According to PBEsol, Li2AcGaSe3S [Cm] has a volume per atom of 22.5 Å3/atom.
According to PET-MAD-S 1.6 (machine-learned potential), Li2InAlSeS3 [Cm] has a volume per atom of 21.9 Å3/atom.
At the PBEsol level, Ge2C3 [R3m] shows a volume per atom of 10.8 Å3/atom.
At the optB88-vdW level, La2PdCuGe2 [P-6m2] (+0.8% [1-100] uniaxial strain) shows a N(E) within ~0.2 eV of E_F of 0.587 states/eV per atom.